DFT results

| formula | symmetry | functional | remark | E_form [eV atom⁻¹] |
|---|---|---|---|---|
| HfMoGe | Pnma | DFT (LDA) | doubtful: it includes the strain energy of another functional's geometry | -0.59 |